Task: estimate the HSE06 on r2SCAN geometries result for an O atom (bonded to 2 Ga and 1 Zn; 3.13 Å from the defect) at an O vacancy (charge 0; the missing O was bonded to 3 Ga; nearest metals Ga at 1.4 Å, Ga at 1.6 Å, Ga at 2.3 Å, Zn at 3.2 Å and Ga at 3.3 Å) in amorphous Ga-Zn mixed oxide with a molar Ga-to-Zn ratio of 2:1 (remark: such values missed their lab check; a learned potential made the glass).
Answer: ¹⁷O NMR quadrupolar coupling parameter C_Q 4.89 MHz

Task: estimate the r2SCAN result for an O atom (bonded to 3 In; 2.79 Å from the defect) at interstitial H (charge -1; as H on metal; nearest metals Ga at 1.7 Å, In at 1.9 Å, In at 3.0 Å, Ga at 3.0 Å and In at 3.2 Å) in amorphous In-Ga-Zn-O (In:Ga:Zn = 2:1:2) (remark: such values missed their lab check; a learned potential made the glass; usually not the lowest form at this charge).
Answer: ¹⁷O NMR quadrupolar coupling parameter C_Q 3.63 MHz and electric field gradient asymmetry parameter 0.79

Q: What does HSE06 on r2SCAN geometries give for an O atom (bonded to 1 In and 3 Zn; 3.04 Å from the defect) at interstitial H (charge -1; as H on metal; nearest metals Zn at 1.7 Å, In at 2.1 Å, Zn at 2.9 Å, In at 2.9 Å and Ga at 3.3 Å) in InGaZnO4 (amorphous, low density, 4.75 g/cm³) (remark: such values missed their lab check; a learned potential made the glass; usually not the lowest form at this charge)?
A: The ¹⁷O NMR quadrupolar coupling parameter C_Q is 3.90 MHz.

Task: estimate the HSE06 on r2SCAN geometries result for an O atom (bonded to 1 In, 1 Ga and 2 Zn; 2.71 Å from the defect) at an O vacancy (charge +2; the missing O was bonded to 1 In and 2 Zn; nearest metals In at 2.1 Å, Zn at 2.3 Å, Zn at 3.0 Å, Ga at 3.3 Å and Zn at 3.4 Å) in amorphous In-Ga-Zn-O (In:Ga:Zn = 1:3:6) (remark: such values missed their lab check; a learned potential made the glass; the sign means little, as η is near 1).
Answer: ¹⁷O NMR quadrupolar coupling parameter C_Q -2.29 MHz

Q: What does HSE06 on r2SCAN geometries give for an O atom (bonded to 2 In and 1 Ga; 3.21 Å from the defect) at an O vacancy (charge 0; the missing O was bonded to 3 In; nearest metals In at 2.0 Å, In at 2.1 Å, In at 2.3 Å, In at 2.9 Å and Zn at 3.2 Å) in amorphous In-Ga-Zn-O (In:Ga:Zn = 10:1:1) (remark: such values missed their lab check; a learned potential made the glass; it may ionize in a larger cell; the sign means little, as η is near 1)?
A: The ¹⁷O NMR quadrupolar coupling parameter C_Q is -4.52 MHz.

Q: What does LAK on r2SCAN geometries give for an O atom (bonded to 2 In and 1 Ga; 3.52 Å from the defect) at an O vacancy holding one H (charge -1; as H on metal; the missing O was bonded to 3 In; nearest metals In at 1.7 Å, In at 1.9 Å, In at 2.4 Å, Ga at 3.4 Å and In at 3.4 Å) in amorphous In-Ga mixed oxide with a molar In-to-Ga ratio of 1:1 (remark: such values missed their lab check; a learned potential made the glass; metals trap two of the electrons, and in HSE06 such forms are almost never as stable as charge +1)?
A: The ¹⁷O NMR quadrupolar coupling parameter C_Q is 4.10 MHz.

Task: estimate the HSE06 on r2SCAN geometries result for an O atom (bonded to 4 Zn; 2.97 Å from the defect) at interstitial H (charge -1; as H on metal; nearest metals Zn at 1.6 Å, Zn at 1.9 Å, Zn at 2.4 Å, Zn at 2.4 Å and Zn at 2.9 Å) in amorphous In-Zn mixed oxide with a molar In-to-Zn ratio of 1:5 (remark: such values missed their lab check; a learned potential made the glass; usually not the lowest form at this charge).
Answer: ¹⁷O NMR quadrupolar coupling parameter C_Q -2.07 MHz

Q: What does r2SCAN give for an O atom (bonded to 2 In, 1 Ga and 1 Zn at 1.85 to 2.27 Å) in amorphous In-Ga-Zn-O (In:Ga:Zn = 2:1:1) (defect-free, quenched sample 7) (remark: such values missed their lab check; a learned potential made the glass)?
A: The ¹⁷O NMR quadrupolar coupling parameter C_Q is 1.19 MHz and the electric field gradient asymmetry parameter is 0.81.

Q: What does LAK on r2SCAN geometries give for an O atom (bonded to 4 Zn; 3.58 Å from the defect) at an O vacancy (charge 0; the missing O was bonded to 2 Ga and 1 Zn; nearest metals Ga at 1.6 Å, Ga at 1.6 Å, Zn at 2.9 Å, Zn at 3.4 Å and Zn at 3.4 Å) in amorphous Ga-Zn mixed oxide with a molar Ga-to-Zn ratio of 1:2 (remark: such values missed their lab check; a learned potential made the glass; includes a lasting rearrangement of the glass)?
A: The ¹⁷O NMR quadrupolar coupling parameter C_Q is -1.67 MHz.

Task: estimate the LAK on r2SCAN geometries result for an O atom (bonded to 2 In and 2 Zn at 1.98 to 2.46 Å) in amorphous In-Ga-Zn oxide (In:Ga:Zn = 3:1:1) (defect-free, quenched sample 1) (remark: such values missed their lab check; a learned potential made the glass).
Answer: ¹⁷O NMR quadrupolar coupling parameter C_Q -2.93 MHz

Task: estimate the LAK on r2SCAN geometries result for an O atom (bonded to 3 In; 3.55 Å from the defect) at interstitial H (charge -1; as H on metal; nearest metals In at 1.7 Å, Zn at 2.4 Å, Zn at 2.4 Å, Zn at 2.5 Å and In at 2.8 Å) in amorphous In-Ga-Zn oxide (In:Ga:Zn = 3:1:2) (remark: such values missed their lab check; a learned potential made the glass; usually not the lowest form at this charge).
Answer: ¹⁷O NMR quadrupolar coupling parameter C_Q 5.87 MHz

Q: What does r2SCAN give for an O atom (bonded to 2 In and 2 Zn at 1.91 to 2.28 Å) in amorphous In-Zn oxide (In:Zn = 1:1) (defect-free, quenched sample 2) (remark: such values missed their lab check; a learned potential made the glass)?
A: The ¹⁷O NMR quadrupolar coupling parameter C_Q is -2.57 MHz and the electric field gradient asymmetry parameter is 0.87.

Q: What does HSE06 on r2SCAN geometries give for an O atom (bonded to 2 In, 1 Ga and 1 Zn; 3.13 Å from the defect) at an O vacancy (charge 0; the missing O was bonded to 1 In and 2 Ga; nearest metals Ga at 1.4 Å, Ga at 1.7 Å, In at 2.3 Å, Ga at 3.5 Å and Zn at 3.6 Å) in amorphous In-Ga-Zn-O (In:Ga:Zn = 2:3:1) (remark: such values missed their lab check; a learned potential made the glass)?
A: The ¹⁷O NMR quadrupolar coupling parameter C_Q is 2.89 MHz.

Q: What does r2SCAN give for an O atom (bonded to 4 In at 2.12 to 2.26 Å) in amorphous In-Ga mixed oxide with a molar In-to-Ga ratio of 3:1 (defect-free, quenched sample 1) (remark: such values missed their lab check; a learned potential made the glass)?
A: The ¹⁷O NMR quadrupolar coupling parameter C_Q is 0.91 MHz and the electric field gradient asymmetry parameter is 0.54.

Q: What does HSE06 on r2SCAN geometries give for an O atom (bonded to 2 In, 1 Ga and 1 Zn; 3.00 Å from the defect) at interstitial H (charge +1; as a hydroxyl; nearest metals Zn at 2.4 Å, In at 2.4 Å, In at 2.7 Å, In at 2.8 Å and In at 3.0 Å) in amorphous In-Ga-Zn oxide (In:Ga:Zn = 4:2:3) (remark: such values missed their lab check; a learned potential made the glass)?
A: The ¹⁷O NMR quadrupolar coupling parameter C_Q is -3.18 MHz.

Task: estimate the LAK on r2SCAN geometries result for an O atom (bonded to 3 Ga at 1.87 to 2.03 Å) in amorphous In-Ga-Zn-O (In:Ga:Zn = 1:4:1) (defect-free, quenched sample 2) (remark: such values missed their lab check; a learned potential made the glass; the sign means little, as η is near 1).
Answer: ¹⁷O NMR quadrupolar coupling parameter C_Q -3.92 MHz

Task: estimate the r2SCAN result for an O atom (bonded to 2 In and 1 Ga; 3.19 Å from the defect) at an O vacancy (charge 0; the missing O was bonded to 1 In and 2 Ga; nearest metals In at 1.6 Å, Ga at 1.7 Å, Ga at 2.1 Å, Ga at 3.5 Å and Ga at 3.7 Å) in amorphous In-Ga-Zn-O (In:Ga:Zn = 1:2:1) (remark: such values missed their lab check; a learned potential made the glass).
Answer: ¹⁷O NMR quadrupolar coupling parameter C_Q 3.90 MHz and electric field gradient asymmetry parameter 0.04

Q: What does LAK on r2SCAN geometries give for an O atom (bonded to 3 Ga at 1.85 to 1.96 Å) (the lower in coupling of 2 such) in amorphous In-Ga oxide (In:Ga = 1:5) (defect-free, quenched sample 1) (remark: such values missed their lab check; a learned potential made the glass)?
A: The ¹⁷O NMR quadrupolar coupling parameter C_Q is 4.44 MHz.

Task: estimate the LAK on r2SCAN geometries result for an O atom (bonded to 1 In and 3 Zn; 3.58 Å from the defect) at an O vacancy holding one H (charge -1; as H on metal; the missing O was bonded to 3 In and 1 Zn; nearest metals In at 1.7 Å, Zn at 2.0 Å, Zn at 2.2 Å, Zn at 2.7 Å and Zn at 3.0 Å) in amorphous In-Zn mixed oxide with a molar In-to-Zn ratio of 1:3 (remark: such values missed their lab check; a learned potential made the glass; it may ionize in a larger cell; metals trap two of the electrons, and in HSE06 such forms are almost never as stable as charge +1; the sign means little, as η is near 1).
Answer: ¹⁷O NMR quadrupolar coupling parameter C_Q -3.89 MHz

Q: What does HSE06 on r2SCAN geometries give for an O atom (bonded to 1 In and 3 Zn; 2.57 Å from the defect) at interstitial H (charge -1; as H on metal; nearest metals Zn at 1.9 Å, In at 2.0 Å, In at 2.2 Å, Zn at 3.2 Å and Ga at 3.3 Å) in amorphous In-Ga-Zn-O (In:Ga:Zn = 5:1:6) (remark: such values missed their lab check; a learned potential made the glass; usually not the lowest form at this charge)?
A: The ¹⁷O NMR quadrupolar coupling parameter C_Q is -2.87 MHz.

Task: estimate the r2SCAN result for an O atom (bonded to 3 In; 3.40 Å from the defect) at an O vacancy holding one H (charge -1; as H on metal; the missing O was bonded to 3 In; nearest metals In at 1.9 Å, In at 2.0 Å, In at 2.4 Å, In at 2.7 Å and Zn at 4.0 Å) in amorphous In-Zn mixed oxide with a molar In-to-Zn ratio of 5:1 (remark: such values missed their lab check; a learned potential made the glass; the structure isn't a minimum in HSE06; it may ionize in a larger cell; metals trap two of the electrons, and in HSE06 such forms are almost never as stable as charge +1).
Answer: ¹⁷O NMR quadrupolar coupling parameter C_Q 6.18 MHz and electric field gradient asymmetry parameter 0.70

Q: What does HSE06 on r2SCAN geometries give for an O atom (bonded to 4 In at 2.14 to 2.47 Å) in amorphous In-Ga-Zn-O (In:Ga:Zn = 5:1:3) (defect-free, quenched sample 4) (remark: such values missed their lab check; a learned potential made the glass)?
A: The ¹⁷O NMR quadrupolar coupling parameter C_Q is -3.66 MHz.

Q: What does HSE06 on r2SCAN geometries give for an O atom (bonded to 1 In, 1 Ga and 1 Zn; 3.76 Å from the defect) at an O vacancy holding one H (charge +1; as H on metal; the missing O was bonded to 2 In, 1 Ga and 1 Zn; nearest metals In at 2.1 Å, In at 2.2 Å, Ga at 2.2 Å, Zn at 2.6 Å and Zn at 3.6 Å) in amorphous In-Ga-Zn-O (In:Ga:Zn = 1:3:2) (remark: such values missed their lab check; a learned potential made the glass)?
A: The ¹⁷O NMR quadrupolar coupling parameter C_Q is 5.54 MHz.

Q: What does LAK on r2SCAN geometries give for an O atom (bonded to 4 In; 3.85 Å from the defect) at interstitial H (charge -1; as a hydroxyl; nearest metals In at 2.5 Å, In at 2.5 Å, In at 2.6 Å, In at 2.8 Å and In at 2.8 Å) in amorphous-phase In2O3 (remark: such values missed their lab check; a learned potential made the glass; it may ionize in a larger cell; metals trap two of the electrons, and in HSE06 such forms are almost never as stable as charge +1; includes a lasting rearrangement of the glass)?
A: The ¹⁷O NMR quadrupolar coupling parameter C_Q is 2.46 MHz.

Task: estimate the r2SCAN result for an O atom (bonded to 1 In, 1 Ga and 2 Zn; to 1 Ga and 2 Zn without the defect; 3.34 Å from the defect) at interstitial H (charge -1; as a hydroxyl; nearest metals Zn at 2.2 Å, In at 2.5 Å, In at 2.6 Å, Ga at 2.7 Å and Zn at 2.7 Å) in amorphous In-Ga-Zn-O (In:Ga:Zn = 2:2:1) (remark: such values missed their lab check; a learned potential made the glass; metals trap two of the electrons, and in HSE06 such forms are almost never as stable as charge +1; includes a lasting rearrangement of the glass).
Answer: ¹⁷O NMR quadrupolar coupling parameter C_Q 3.56 MHz and electric field gradient asymmetry parameter 0.80